DFT results

formula & symmetry & method & remark & result \\
\hline
NiRh$_2$Pt & P4/mmm & r2SCAN & - & interband contribution to ε$_2$ at 3 eV 13; interband contribution to ε$_2$ at 5 eV 4.6 \\
Sc4As3S & Cmmm & r2SCAN & - & ρλ along the worst axis 23.1 ×10⁻¹⁶ Ω m² \\
Ni$_9$Ga$_2$Te & P4/mmm & r2SCAN & - & principal EFG component V$_{zz}$ at the Ga site -0.26 ×10²¹ V/m²; (V$_{xx}$ − V$_{yy}$)/V$_{zz}$ at the Ga site 0.00; unsigned quadrupole coupling constant (QCC) of Ga 1.06 MHz; maximum gallium nuclear quadrupole resonance (NQR) frequency 0.531 MHz; principal EFG component V$_{zz}$ at the Te site 10.3 ×10²¹ V/m²; (V$_{xx}$ − V$_{yy}$)/V$_{zz}$ at the Te site 0.00 \\
BiScIrO$_6$ & P$\bar{3}$1c & r2SCAN & - & number of 6s electrons per bismuth atom in filled states 1.8; centre of gravity of the occupied Bi 6s states with respect to the top of the valence band -8.76 eV; number of 6p electrons per bismuth atom in filled states 1.2; centre of gravity of the occupied Bi 6p states with respect to the top of the valence band -4.75 eV; number of 3d electrons per scandium atom in filled states 1.2; centre of gravity of the occupied Sc 3d states with respect to the top of the valence band -3.81 eV \\
ZrNiAl$_3$ & P2$_1$/m & r2SCAN & - & interband contribution to ε$_2$ at 0.5 eV 41; interband contribution to ε$_2$ at 0.75 eV 32; interband contribution to ε$_2$ at 1 eV 28; interband contribution to ε$_2$ at 1.25 eV 26; interband contribution to ε$_2$ at 1.5 eV 27; interband contribution to ε$_2$ at 2 eV 21 \\
HoCrB$_4$ & Pbam & r2SCAN & - & highest spin magnetic moment μ$_{spin}$ in any atom-centred sphere with 4f moments left out 1.62 μB; energy of the lowest competing magnetic order relative to the lowest altermagnetic order -198 meV per magnetic atom \\
Ti$_2$TaRu & P4/mmm & r2SCAN & - & reflectivity for light of wavelength 450 nm 59 %; reflectivity for light of wavelength 550 nm 53 %; reflectivity for light of wavelength 633 nm 55 %; reflectivity for light of wavelength 650 nm 55 % \\
C$_{16}$H$_6$O$_8$Zn$_2$ & C2/c & r2SCAN+rVV10 & - & H–C nearest-neighbor distance 1.08 angstrom; C–O nearest-neighbor distance 1.26 angstrom; closest C–C contact distance 1.38 angstrom; Zn–O nearest-neighbor distance 1.90 angstrom \\
PtAu$_2$In$_6$ & Immm & r2SCAN & metallic, and in good metals electrons carry most of the heat & Pugh ratio (K/G) 3.08; v$_l$ 3.44 km/s; transverse elastic wave velocity v$_t$ 1.64 km/s; average acoustic velocity 1.84 km/s; T$_D$ 193 K; κ$_L$,min 0.46 W/m-K \\
Sr$_6$Sb$_3$P & P2$_1$/c & r2SCAN+rVV10 & - & 11 component of the elastic stiffness tensor in Voigt notation 48.6 GPa; 12 component of the elastic stiffness tensor in Voigt notation 26.9 GPa; 13 component of the elastic stiffness tensor in Voigt notation 19.2 GPa; 22 component of the elastic stiffness tensor in Voigt notation 66.6 GPa; 23 component of the elastic stiffness tensor in Voigt notation 21.3 GPa; 33 component of the elastic stiffness tensor in Voigt notation 42.4 GPa \\
Ni4AuGa & C2/m & r2SCAN & - & N(E$_F$) including spin-orbit coupling 0.96 per eV per atom \\
V$_3$Rh$_4$Zn & Pmma & r2SCAN & - & formation energy per atom -0.42 eV per atom \\
LaY$_3$(BO$_3$)$_4$ & R32 & r2SCAN & - & E_above_hull 45 meV atom⁻¹; crystal binding energy relative to isolated atoms 7.08 eV per atom; ρ$_{calc}$ 4.19 g/cc \\
Ba$_2$LaCu$_2$NbO$_8$ & I4/mcm & r2SCAN & - & elastic shear modulus 73.8 GPa; elastic modulus 187 GPa; Poisson's ratio 0.27; ρ$_{calc}$ 6.67 g/cc; B 130 GPa; A^U 0.37 \\
Ti6Sn2N & Fm-3m & r2SCAN & - & mean Bader atomic volume of titanium 12.7 Å^3; mean Bader atomic volume of tin 28.3 Å^3; mean Bader atomic volume of nitrogen 12.1 Å^3 \\
Rh3Bi2S2 & R-3m & r2SCAN & - & number of 3p electrons per sulfur atom in filled states 4.4; DOS-weighted average of E − E$_F$ over occupied S 3p states -4.56 eV \\